Simulation summary

Al-N bond cleavage in Al(OH)₂(H₂O)-NHAl(OH)₂(H₂O) by (COOH)2(aq), with Al(OH)₂(H₂O)-NHAl(OH)₂(H₂O) as a model cluster for AlN, with 3 extra explicit water molecules and 1 M etchant, route where the new group first attaches to the metal by PBE0-D3(BJ)/SMD//B3LYP-D4 (remark: this method missed its lab check; the metal has fewer neighbors than in many solids, so may react far more easily than its film; the metal may hold too few waters; ωB97M-V's barriers on metals are below measured ones; forms with a further bridge, which can be much lower, were left out) => overall free-energy barrier ΔG‡ (25 °C, largest climb from the reactants or any earlier minimum) 76.6 kJ mol⁻¹, log10(k_Eyring/s⁻¹) per bond at 25 °C with 1 mol/L etchant -0.6